Simulation summary

According to ωB97M-V//ωB97X-D3(BJ), the gas-phase DI channel e⁻ + ReCl5 → 2e⁻ + ReCl4⁺ + Cl (remark: not checked against measurements) has a thermochemical threshold energy at 0 K of 10.92 eV.
According to B2GP-PLYP-D3(BJ)//ωB97X-D3(BJ), the gas-phase dissociative electron attachment e⁻ + CuF(OH) → Cu(OH) + F⁻ (remark: not checked against measurements; the double hybrid and the other functionals disagree) has a thermochemical threshold energy at 0 K of -0.15 eV.
At the ωB97M-V//ωB97X-D3(BJ) level, the appearance of O⁺ from gaseous Hf(O)H2 under electron impact (co-products: HfH2 + 2 e⁻) (remark: not checked against measurements; spin-contaminated) shows a thermochemical threshold energy at 0 K of 21.58 eV.
At the r2SCAN-D4//ωB97X-D3(BJ) level, the gas-phase DI channel e⁻ + GeBr3I → 2e⁻ + GeBr3⁺ + I (remark: not checked against measurements) shows a thermochemical threshold energy at 0 K of 10.51 eV.
At the r2SCAN-D4//ωB97X-D3(BJ) level, the gas-phase dissociative electron attachment e⁻ + HfCp2Me2 → HfCpMe2 + Cp⁻ (remark: not checked against measurements) shows a thermochemical threshold energy at 0 K of 2.57 eV.
According to B2GP-PLYP-D3(BJ)//ωB97X-D3(BJ), the gas-phase ion-pair formation e⁻ + SiCl(NMe2)2 → Si(NMe2)2⁺ + Cl⁻ + e⁻ (remark: not checked against measurements) has a thermochemical threshold energy at 0 K of 6.76 eV.
At the CCSD(T)//ωB97X-D3(BJ) level, the gas-phase dissociative ionization e⁻ + AlH(OMe) → Al(OMe) + H⁺ + 2 e⁻ (remark: not checked against measurements) shows a thermochemical threshold energy at 0 K of 15.01 eV.
According to r2SCAN-D4//ωB97X-D3(BJ), the process e⁻ + ScCl3(NH3) → ScCl3⁻ + NH3 (DEA, gas phase) (remark: not checked against measurements) has a thermochemical threshold energy at 0 K of -0.28 eV.
At the r2SCAN-D4//ωB97X-D3(BJ) level, the gas-phase dissociative ionization e⁻ + SiHMeCl → SiHCl⁺ + CH3 + 2 e⁻ (remark: not checked against measurements) shows a thermochemical threshold energy at 0 K of 11.48 eV.
At the CCSD(T)//ωB97X-D3(BJ) level, the gas-phase dissociative ionization e⁻ + BMeCl2 → BMeCl⁺ + Cl + 2 e⁻ (remark: not checked against measurements) shows a thermochemical threshold energy at 0 K of 11.87 eV.
At the ωB97M-V//ωB97X-D3(BJ) level, the gas-phase dissociative electron attachment e⁻ + TiMeF2 → TiMeF⁻ + F (remark: not checked against measurements) shows a thermochemical threshold energy at 0 K of 5.68 eV.
According to ωB97M-V//ωB97X-D3(BJ), dissociative ionization of gaseous Rh(SiH3)(CO)2 to Rh(SiH3)(CO)⁺ + CO + 2e⁻ by electron impact (remark: not checked against measurements) has a thermochemical threshold energy at 0 K of 9.06 eV.
According to B2GP-PLYP-D3(BJ)//ωB97X-D3(BJ), the S⁻ + O channel of DEA to gaseous SO (remark: not checked against measurements) has a thermochemical threshold energy at 0 K of 3.28 eV.
At the ωB97M-V//ωB97X-D3(BJ) level, the gas-phase DI channel e⁻ + H2SO4 → 2e⁻ + HOSO3⁺ + H (parent molecule: sulfuric acid) (remark: not checked against measurements) shows a thermochemical threshold energy at 0 K of 16.45 eV.
At the CCSD(T)//ωB97X-D3(BJ) level, the gas-phase ion-pair formation e⁻ + GaHEt → GaEt⁺ + H⁻ + e⁻ (remark: not checked against measurements) shows a thermochemical threshold energy at 0 K of 8.37 eV.
According to B2GP-PLYP-D3(BJ)//ωB97X-D3(BJ), the gas-phase dissociative electron attachment e⁻ + ZrCl2(NH2) → ZrCl2⁻ + NH2 (remark: not checked against measurements) has a thermochemical threshold energy at 0 K of 3.09 eV.